Sb substituting for Te in MoSTe (space group P-6m2) (1 in 8) was studied in PBEsol+DMFT, where its largest long-lived d-shell local moment in the paramagnetic state equals 0.139 μ_B and its largest instantaneous d-electron local moment equals 1.774 μ_B.
Within WC, a neutral Vac<sub>F</sub> center in scandium vanadium fluoride (ScVF<sub>6</sub>) (space group #225) (32-site supercell) is found to have an electronic DOS in a window of about ±0.4 eV centered on the Fermi energy of 0.443 states/eV per atom, a spin polarization ratio near the Fermi energy of 100 %, a total spin magnetic moment of the cell of 9 μ_B and a largest on-site spin moment of 2.221 μ_B.
Within r2SCAN, a Sb<sub>Al</sub> center in beta1-Cu<sub>3</sub>Al (space group #225) (substitution level 1/8) is found to have a substitutional energy of 1.62 eV.
Within r2SCAN, BaScAgS2Se (space group Cmcm) is found to have a harmonic average of the effective mass of holes over crystal directions of 0.586 m0.